DFT results

[optB88-vdW//rev-vdW-DF2] reaction Ru(acac)3* → Ru(CH3C(O)CC(CH3)O)(acac)2* + H* on Al-terminated RuAl(100) precovered with 4.3 C2H5 per nm², 1.61 nm² cell, acac: acetylacetonate (remark: the same calculation in rev-vdW-DF2 missed its lab check on clean surfaces' barriers): activation barrier from the adsorbed reactant = 2.39 eV, energy of the transition state relative to the gas-phase reactant = 1.09 eV, energy of the transition state less that on the clean surface, both relative to the gas = 2.91 eV
[optB88-vdW//rev-vdW-DF2] SiCl2N(CH3)2* → N(CH3)2* + SiCl2* on the Ni/Si-terminated NiSi(010) surface (b < a < c) (remark: the same calculation in rev-vdW-DF2 missed its lab check): activation barrier from the adsorbed reactant = 0.52 eV